Simulation summary

Formula; Case; Method; Remark; Result
OH-terminated anatase TiO2(001) with 4.7 terminal OH groups per nm²; "reaction O-H* + O-Ti(C5Me5)(OMe)2* → (O)2Ti(C5Me5)(OMe)* + MeOH (later ligand exchange; following O-H* + Ti(C5Me5)(OMe)3 → O-Ti(C5Me5)(OMe)2* + MeOH; the grafted Ti is bonded to one O of the surface), surface cell area 1.28 nm²"; HSE06-D3(BJ)//r²SCAN+rVV10; "r2SCAN+rVV10 missed its lab check on barriers; a lower path may exist"; "forward reaction barrier, E_a,fwd 0.46 eV; barrier for the back reaction of the adsorbed products 0.33 eV; maximum uphill energy along the full pathway through desorption, from any state to any later one 0.48 eV"
otherwise Cl-passivated Si(001)-(2 × 1) surface; reaction Si3H8(g) → Si3H7* + H* (dissociative adsorption) at the two atoms of one dimer (bare Si and bare Si), 2.36 nm² surface cell; r²SCAN+rVV10; this method missed its lab check on barriers; "forward barrier from the adsorbed state 0.25 eV; energy of the activated complex with the isolated reactants taken as zero -0.48 eV; activation barrier for the reverse reaction 2.06 eV; maximum cumulative rise in energy from any state to a later one on the reaction profile, net of any dips 0.25 eV"
Si0.5Ge0.5(100)-(2×1):H (one H per dimer atom); etch step (*Ge)2(*SiH)Ge(OH) + H2O(g) + H2O(g) → (*Ge)(*SiH)Ge(OH)2 + *GeH + H2O(g) (H2O breaking the Ge-Ge back bond, with a second H2O as the proton's relay), 1.22 nm² supercell; r²SCAN+rVV10; "this method missed its lab check on barriers; one random arrangement of the alloy"; "forward barrier from the adsorbed state 1.86 eV; transition-state energy minus the sum of the isolated reactant energies 0.83 eV; transition-state energy relative to the adsorbed products 1.01 eV"
non-crystalline SiO2 with free OH at an areal density of 1.4 nm⁻²; "etch step (*O)Si(OH)3 + H2O(g) → *OH + Si(OH)4(g) (H2O breaking the last Si-O back bond; once the site has reacted with 2 H2O), at the Si atom initially coordinated to four O atoms at 1.62, 1.63, 1.63 and 1.64 Å, breaking the 1.64 Å bond, 1.45 nm² supercell"; RPBE//r²SCAN+rVV10; "r2SCAN+rVV10 missed its lab check on barriers; a higher saddle may lie on the way; one patch of a glass that a learned potential made; one site of one small amorphous model; the barrier may be largely the molecule's release from another site; the surface is metastable, as it has a lower form"; "forward barrier from the adsorbed state 1.99 eV; transition-state energy minus the sum of the isolated reactant energies 1.34 eV; transition-state energy relative to the adsorbed products 1.22 eV; largest forward energy span between any two states of the reaction profile, including desorption 1.99 eV"
Ge(111), with one H on each top Ge atom; etch step (*Ge)GeH2(OH) → *GeH + GeH(OH)(g) (GeH(OH) leaving), 1.25 nm² cell; HSE06-D3(BJ)//r²SCAN+rVV10 with a ωB97M-V cluster correction; r2SCAN+rVV10 missed its lab check on barriers; "kinetic barrier 1.90 eV; largest forward energy span between any two states of the reaction profile, including desorption 1.90 eV"
amorphous Al2O3 with 7.2 OH per nm²; reaction O-H* + SiH3(NiPr2) → O-SiH3* + HNiPr2 (first ligand exchange), 1.11 nm² cell; HSE06-D3(BJ)//r²SCAN+rVV10; "r2SCAN+rVV10 missed its lab check on barriers; one patch of a glass that a learned potential made"; "E_a (relative to the adsorbed state) 0.44 eV; ΔE‡ measured from the infinitely separated reactants -0.54 eV; barrier for the back reaction of the adsorbed products 0.69 eV; maximum uphill energy along the full pathway through desorption, from any state to any later one 0.44 eV"
Ge(110) surface with all other surface sites capped by H; reaction F* + H* → HF(g) (recombinative desorption) at two bonded surface atoms (Ge-F and Sn-H), surface cell area 1.36 nm²; RPBE//r²SCAN+rVV10; r2SCAN+rVV10 missed its lab check on barriers; "forward reaction barrier, E_a,fwd 1.82 eV; barrier for the back reaction of the adsorbed products 1.12 eV"
β-Si3N4(0001) with 6.0 NH2 and 6.0 NH per nm²; "reaction N-SiH2(SiH3)* + NH3 → N-SiH2(NH2)* + SiH4 (co-reactant's ligand exchange; following N-H* + Si3H8 → N-SiH2(SiH3)* + SiH4; the grafted Si is bonded to one NH of the surface), 1.50 nm² cell"; HSE06-D3(BJ)//r²SCAN+rVV10 with a ωB97M-V cluster correction; r2SCAN+rVV10 missed its lab check on barriers; "forward barrier from the adsorbed state 1.23 eV; energy of the activated complex with the isolated reactants taken as zero 0.87 eV; transition-state energy relative to the adsorbed products 1.73 eV; maximum rise in energy from any state to a later one on the full reaction and desorption profile 1.23 eV"
bare β-Ga2O3(010); "etch step *Ga + *OH + HF(g) → *Ga-F + H2O(g) (HF turning OH into H2O; once the site has reacted with 1 HF), 1.37 nm² cell"; RPBE//r²SCAN+rVV10; "not checked against measurements; the surface is metastable, as it has a lower form"; "forward barrier from the adsorbed state 0.08 eV; transition-state energy minus the sum of the isolated reactant energies 0.10 eV; transition-state energy relative to the adsorbed products 0.75 eV"
Ta(110) with 3.3×10¹⁴ cm⁻² Br adsorbed on the terrace; etch step *TaBr + *Br → TaBr2(g) (the Ta is an adatom, and takes Br from the terrace), surface unit cell of 1.23 nm²; rev-vdW-DF2//r²SCAN+rVV10; "not checked against measurements; its electronic state is in doubt; the saddle may be that of another motion"; "ΔE‡ 0.49 eV; E_TS − E_products(ads) 0.14 eV"
(10-10) surface of AlN, otherwise clean; "reaction OH* + H* → O* + H2(g) (elimination from an adsorbed fragment; the group's H leaves with the other site's H, and its O atom bonds to that site) at two bonded surface atoms (Al-OH and N-H), 1.23 nm² surface cell"; r²SCAN+rVV10; "not checked against measurements; its electronic state is in doubt"; "barrier height ΔE‡ 4.76 eV; activation energy of the back reaction from an intermediate 0.52 eV"
SnO2 (amorphous); reaction Sn-O + HBr → Sn-Br + H-O of one molecule with one Sn-O bond, a single typical 2.05 Å bond between the attacked Sn (bound to 6 O) and the leaving O (bound to 3 Sn, angles to the bond 102° and 130°); rev-vdW-DF2 on r²SCAN+rVV10 geometries; "barely checked against measurements; a learned potential made the glass; other bonds change too; probably about 0.2 eV too low, to judge by coupled cluster on molecules; the search is unsure in glasses with a metal"; transition-state energy above the molecule's lowest state beside the bond 0.14 eV
adsorbate-free GaSb(110); etch step Br2(g) → 2 Br (each on 1 Ga) (Br2 breaking its Br-Br bond), 1.58 nm² supercell; r²SCAN+rVV10; "not checked against measurements; no saddle was found"; activation energy relative to the start of the reaction path 0.00 eV